Calculated properties

hexagonal Os (P6_3/mmc, no. 194), Ag_Os defect / r²SCAN (remark: not checked against measurements) / Ag defect formation energy (reference: elemental bulk Ag) 2.70 eV
Zr atom inserted into amorphous Si3N4, charge +2, Fermi level at mid-gap, mean over cells' lowest sites / PBEsol on r2SCAN geometries (remark: not checked against measurements; a learned potential made the glass; the guest binds to a flaw of the glass in some cells) / formation energy in the Zr-rich limit (bulk Zr reference) 0.13 eV / solution energy with a gas-phase Zr atom as reference -6.66 eV
added cobalt atom in sp²-hybridized amorphous BN, charge 0, mean over cells' lowest sites / PBEsol on r2SCAN geometries (remark: not checked against measurements; the glass is a bond-switching model; the glass settled further in some cells; charge or spin leaves the guest in some cells; an electronic state is unsure; this method may prefer other sites) / formation energy in the Co-rich limit (bulk Co reference) 2.02 eV / solution energy with a gas-phase Co atom as reference -3.80 eV
orthorhombic RhSi (Pnma, no. 62), C bound to the Si vacancy, C next to 5 Rh, including the vacancy's formation, C taken from CH4 with release of H2, removed Si referred to the pure element / PBEsol on rescaled r2SCAN geometries (remark: not checked against measurements) / dissolution energy neglecting zero-point vibrations 5.58 eV / zero-point-corrected dissolution energy (zero-point term from r²SCAN) 4.99 eV
amorphous La2Si2O7, one Kr atom, at one cell's lowest site, centred 2.86 Å from the nearest atom of the undisturbed glass, closest contact Kr to O 3.01 Å / rev-vdW-DF2 on r2SCAN+rVV10 geometries (remark: not checked against measurements; a learned potential made the glass) / solution energy E_sol (gas-phase reference, negative = bound) 0.08 eV
hexagonal B2Hf (P6/mmm, no. 191), O bound to the B vacancy, O next to 1 B, including the vacancy's formation, O taken from O2 gas, removed B referred to the pure element / RPBE on rescaled r2SCAN geometries (remark: not checked against measurements) / dissolution energy neglecting zero-point vibrations 2.15 eV / zero-point-corrected dissolution energy (zero-point term from r²SCAN) 2.19 eV
orthorhombic CMo2 (Pbcn, no. 60), S_i defect, most stable site, S takes a site of C and pushes that atom out, S next to 6 Mo, host C displaced off the lattice sites, S taken from H2S with release of H2 / r²SCAN (remark: not checked against measurements; the lowest interstitial has a host atom off its site, which may take a high barrier to reach; in the undisturbed crystal it would dissolve less, bind to vacancies more strongly and perhaps move faster) / dissolution energy neglecting zero-point vibrations 3.17 eV / E_sol (with ZPE) 3.11 eV
Ta2N (P-31m), Zn on N's site, the lowest of the inequivalent sites / PBEsol on r2SCAN geometries (remark: not checked against measurements) / Zn impurity formation energy, referenced to bulk Zn and N2 6.95 eV